HSE06 on r2SCAN geometries run on InGaZnO4 (amorphous, quench rate = 270 K/ps), Ga atom (bonded to 4 O; 2.84 Å from the defect) at interstitial H (charge +1; as a hydroxyl; nearest metals In at 2.4 Å, In at 2.6 Å, Zn at 2.8 Å, Zn at 2.8 Å and Ga at 2.8 Å) (remark: such values missed their lab check; a learned potential made the glass) finished: quadrupole coupling C_Q of ⁷¹Ga = 15.9 MHz
HSE06 on r2SCAN geometries run on amorphous oxide with a metal composition of In:Ga:Zn = 1:3:2, Zn atom (neighbours O at 1.88, 2.02, 2.09 and 2.09 Å; H at 1.77 Å; nearest metal Ga at 2.88 Å; 1.77 Å from the defect) at interstitial H (charge 0; as H on metal; nearest metals Zn at 1.8 Å, Ga at 2.4 Å, Ga at 2.6 Å, Ga at 3.1 Å and Ga at 3.3 Å) (remark: a learned potential made the glass; this form is never the stable one in HSE06) finished: net s spin on the atom (in its PAW sphere) = -0.008 electrons, net p spin on the atom (in its PAW sphere) = 0.016 electrons, net d spin on the atom (in its PAW sphere) = 0.061 electrons
r2SCAN+rVV10 run on a single Mn adatom on bare Ge(100), with buckled dimers (p(2×2)), including any reaction with the surface (remark: this method missed its lab check; an atom lies within the surface; it reacts with the surface, and a lower structure may well be missing) finished: binding energy against the free atom (positive if bound) = 2.76 eV
r2SCAN on r2SCAN+rVV10 geometries run on Ru(0001) with one fcc-bound H atom per top-layer Ru atom, surface Ru atom (bonded to 2 H and 9 Ru; level with the adsorbate-free surface's top heavy atom; one of 3 alike) beside reacted HfCp(NMe2)3 (turned into C11H24HfN3 (with H from the slab, with no bond to the surface)), areal coverage of 0.99 per square nanometer (remark: other products may be lower) finished: Bader charge of Ru (ground state) = 0.08 e, Bader charge of Ru (with the core hole, counting its charge) = -0.22 e
transition-state theory on optB88-vdW//r2SCAN+rVV10 run on a-HfO2 with a surface OH coverage of 6.7 per nm², reaction O-[C5H13O2Si]* + Ru(EtCp)2 → O-Ru(EtCp)* + [C5H13O2Si]EtCp* (Ru(EtCp)2 = bis(ethylcyclopentadienyl)ruthenium) at a full inhibitor layer of trimethoxy(propyl)silane (bound by Si(nPr)(OMe)3 + H* → SiC5H13O2* + CH4O; 2.5 per nm²), less one molecule per cell,, 10 Pa gas pressure, 1.19 nm² cell (remark: not checked against measurements; from a constrained structure, not a true saddle; one patch of a glass that a learned potential made; with estimated vibrations) finished: log10 of the rate constant of the reaction from the adsorbed state in s⁻¹ (250 °C) = -41.1
LAK on r2SCAN geometries run on amorphous In-Ga-O with In:Ga = 1:5, Ga atom (bonded to 4 O at 1.81 to 1.90 Å), quenched sample no. 1, free of defects (remark: such values missed their lab check; a learned potential made the glass) finished: quadrupole coupling C_Q of ⁷¹Ga = 21.6 MHz
r2SCAN on r2SCAN+rVV10 geometries run on bare (110)-oriented tungsten surface, surface W atom (bonded to 10 W, and to Si of the adsorbate; level with the adsorbate-free surface's top heavy atom) beside reacted Si(OEt)4 (split into C6H15O3Si (on W) and C2H5O (on W)), areal coverage of 0.88 per square nanometer (remark: other products may be lower) finished: Bader charge of W (ground state) = 0.00 e, Bader charge of W (with the core hole, counting its charge) = -0.67 e
PBE0-D3(BJ)//ωB97X-D3(BJ) run on gaseous Ir(OMe), name: methoxoiridium (remark: not checked against measurements; not a one-electron transition, so may not be a spectrum's first strong band) finished: vertical ionization energy = 8.23 eV